We ran DFT-r2SCAN on w-BN in P63mc (-1.2% uniaxial strain along [1-100]) and found that its average lateral strain is 0.113 %.
We ran DFT-PBEsol on BaLu2Se3 in P-3m1 (remark: without LO-TO splitting) and found that its highest optical phonon frequency at Γ is 185 1/cm.